Calculated properties

Task: estimate the HSE06 hybrid DFT result for F on O's site next to Si on Ga's site in beta-Ga2O3 (C2/m) (remark: shallow levels aren't counted).
Answer: q (only stable state) 2 e

Q: What does DD-RSH-CAM give for Ge-site As (AsGe) in MgGeTe2 (No. 166)?
A: The (+1/-1) thermodynamic transition level above the valence band edge is 0.27 eV and the (+1/-1) thermodynamic transition level below the conduction band edge is 0.23 eV.

Task: estimate the r2SCAN meta-GGA result for the (010) surface of BaGe (Cmcm) (ending in Ba over Ge).
Answer: surface energy γ 0.29 J/m2

Q: What does r2SCAN+rVV10 with HSE06 band edges give for Sn on In's site in SrIn2S4 (Fddd) (site 32h at 0.12 0.25 0.49)?
A: The (+1/0) thermodynamic transition level above the valence band edge is 2.42 eV, the (+1/0) thermodynamic transition level below the conduction band edge is 0.80 eV, the (0/-1) thermodynamic transition level above the valence band edge is 2.47 eV and the (0/-1) thermodynamic transition level below the conduction band edge is 0.75 eV.

Task: estimate the r2SCAN with HSE06 band edges result for the Ga self-interstitial (Ga_i) in CaGa2Se4 (calcium selenogallate) (No. 70) (remark: further charges may be stable).
Answer: (+3/+1) thermodynamic transition level above the valence band edge 0.35 eV and (+3/+1) thermodynamic transition level below the conduction band edge 2.68 eV

Q: What does r2SCAN+rVV10 give for a random substitutional alloy of GeS1−xSex (x = 0.625) (No. 62)?
A: The atomic volume is 22.8 Å^3/atom.

Task: estimate the r2SCAN meta-GGA result for the (001) InNb4Ti surface (No. 65) (terminated by Nb2In over TiNb2).
Answer: WF 3.57 eV

Q: What does HSE06 hybrid DFT give for a F–vacancy defect pair (FO–VGe) in rutile germanium dioxide (remark: the host may rearrange around F_O–v_Ge(0); F_O–v_Ge can rearrange into a lower defect)?
A: The (0/-2) thermodynamic transition level above the valence band edge is 1.48 eV and the (0/-2) thermodynamic transition level below the conduction band edge is 2.26 eV.